tetragonal Ta$_{4}$N$_{3}$ (space group No. 139), $\mathrm{Ge_{i}}$ migration, vacancy-ordered rock-salt structure; optB86b-vdW on r2SCAN geometries (remark: not checked against measurements; a lower path may be missing); E$_{m}$ in the (001) plane: 4.68 eV; E$_{m}$ (3D), upper bound: 5.76 eV; solution energy at the highest saddle point, relative to bulk Ge: 8.86 eV
amorphous In-Zn oxide (In:Zn = 1:2), Zn atom (neighbours O at 1.88, 1.92, 2.03 and 2.06 Å; nearest metal Zn at 2.82 Å; 2.57 Å from the defect) at interstitial H (charge +1; as a hydroxyl; nearest metals Zn at 2.3 Å, Zn at 2.4 Å, In at 2.5 Å, Zn at 2.5 Å and Zn at 2.6 Å); LAK ΔSCF on r2SCAN geometries (remark: not checked against measurements; a learned potential made the glass; without the cell's charged background, about 0.2 eV higher per unit of positive charge); Zn 2p chemical shift in binding energy, referenced to the average of all Zn sites in the defect-free film: 0.23 eV
Mn diffusion along the Cu(111)/O-terminated α-Al$_{2}$O$_{3}$(0001) coincidence interface, surface cell ratio 13:4, misorientation 13.9°, ε1 = -4.2% and ε2 = -4.2% in Al$_{2}$O$_{3}$; GGA-PBEsol (remark: the same calculation in r2SCAN missed its lab check; an idealized interface); energy of Mn in the substitutional position above its ground-state configuration there: 0.00 eV
the gas-phase ligand exchange SiCl2(CH3)2 + Al(CH3)3 → SiCl(CH3)3 + Al(CH3)2Cl; PW6B95-D3(BJ)//ωB97X-D3(BJ) (remark: not checked against measurements); Δ‡H at 298 K (singlet PES, referenced to separated reactants): 76.3 kJ mol⁻¹
post-reactive complex for WHCl$_{5}$ + AlH$_{3}$ → WH$_{2}$Cl$_{4}$ + AlH$_{2}$Cl (ligand exchange, gas phase), spin-zero state; PBE0-D3(BJ)//ωB97X-D3(BJ) (remark: not checked against measurements); enthalpy at 298 K with respect to the infinitely separated reactants: -213.6 kJ mol⁻¹
GaAs (001) (clean, c(4x4) beta reconstruction), reaction As(CH3)3(g) → As(CH3)2* + CH3* (dissociative adsorption) at the two atoms of one dimer (bare As and bare As), mid-block dimer, 1.28 nm² periodic cell; r2SCAN+rVV10; zero-point energy correction to the adsorption energy before reaction: 0.03 eV
GaN(0001) with three F for every four top Ga atoms, ligand transfer F* + Si(CH3)4 → CH3* + SiF(CH3)3, which hands CH3 to a top Ga atom (originally bonded to 3 N and 3 F), cell area 1.40 nm²; rev-vdW-DF2//r2SCAN+rVV10 (remark: not checked against measurements; other bonds change too; the polar slab has an unscreened field); reaction energy from the separated reactants to the separated products: -0.76 eV; desorption energy (E$_{des}$) of the gas-phase product: 0.58 eV
the reaction Co(Me-amd)2* → Co(Me-amd)* + Me-amd* on Si-terminated CoSi2(111) precovered with 8.1 Cl per nm², 1.49 nm² cell, Me-amd: N,N'-dimethylacetamidinate; optB88-vdW//rev-vdW-DF2 (remark: the same calculation in rev-vdW-DF2 missed its lab check on clean surfaces' barriers; the surface itself rearranges; includes a transfer of charge that depends on the cell, and is probably overstated; the layer rearranges into a higher form than its reference, and a lower one may exist; only an estimate, as no saddle converged); activation energy (E$_{a}$) relative to the adsorbed reactant state: 2.99 eV